Simulation summary

When La3Fe4Si2B2I (space group I-4m2) is calculated with r²SCAN, the density is 6.11 g/cm³, the energy above competing phases is 178 meV/atom, the cohesive energy is 4.93 eV/atom and the states at Fermi level is 0.63 per eV per atom.
When Cd2ZnBeSe4 (space group I-4) is calculated with r²SCAN, the density is 5.36 g/cm³, the energy above competing phases is 19 meV/atom and the cohesive energy is 3.00 eV/atom.
When tetragonal MgIn3Te4 (space group I-42m) is calculated with r2SCAN+rVV10, the density is 6.14 g/cm³, the energy above competing phases is 150 meV/atom, the cohesive energy is 2.91 eV/atom and the states at Fermi level is 0.32 per eV per atom.
When orthorhombic Zr3Al2Ge (space group Cmcm) is calculated with r²SCAN, the density is 5.68 g/cm³, the energy above competing phases is 34 meV/atom, the cohesive energy is 5.37 eV/atom and the states at Fermi level is 0.52 per eV per atom.
We ran r²SCAN on monoclinic PdGeSb (space group P2_1/c) and found that its density is 8.13 g/cm³, its energy above competing phases is 34 meV/atom, its cohesive energy is 3.79 eV/atom and its states at Fermi level is 0.12 per eV per atom.
We ran r²SCAN on rhombohedral TlYO2 (space group R-3m) and found that its density is 8.00 g/cm³, its energy above competing phases is 103 meV/atom and its cohesive energy is 5.54 eV/atom.
When Cu3Sn2Ta2O12 (space group Pn-3) is calculated with r2SCAN+U, the density is 7.51 g/cm³.
We ran r2SCANh on monoclinic LiMg7Hg7TcSe8S8 (space group Pm) and found that its density is 5.26 g/cm³ and its energy above competing phases is 129 meV/atom.
When orthorhombic BaYSnP3 (space group Pnma) is calculated with r2SCAN+rVV10, the density is 4.48 g/cm³ and the cohesive energy is 4.49 eV/atom.
When Sc2ZrC2Bi2 (space group R3m) is calculated with r2SCAN+D4, the density is 7.35 g/cm³, the energy above competing phases is 134 meV/atom and the states at Fermi level is 0.16 per eV per atom.
We ran r2SCAN+U on tetragonal CaY2Co2Si3O12 (space group I4_1/acd) and found that its density is 4.59 g/cm³ and its energy above competing phases is -11 meV/atom.
We ran r2SCAN+rVV10 on orthorhombic MoGaAl (space group Cmcm) and found that its density is 7.16 g/cm³, its energy above competing phases is 20 meV/atom, its cohesive energy is 4.51 eV/atom and its states at Fermi level is 0.27 per eV per atom.
We ran r²SCAN on CaYCoRuSi2 (space group P-4m2) and found that its density is 5.14 g/cm³, its energy above competing phases is 42 meV/atom, its cohesive energy is 5.11 eV/atom and its states at Fermi level is 0.54 per eV per atom.
When hexagonal ThSbF (space group P-6m2) is calculated with r2SCAN+rVV10, the density is 9.04 g/cm³, the energy above competing phases is 22 meV/atom, the cohesive energy is 5.83 eV/atom and the states at Fermi level is 0.04 per eV per atom.
We ran r2SCAN+rVV10 on tetragonal CuPS3 (space group P4_2/mnm) and found that its density is 2.46 g/cm³, its energy above competing phases is 173 meV/atom and its cohesive energy is 3.51 eV/atom.
When orthorhombic TlZnInF6 (space group Pnma) is calculated with r²SCAN, the density is 5.70 g/cm³, the energy above competing phases is 10 meV/atom and the cohesive energy is 3.80 eV/atom.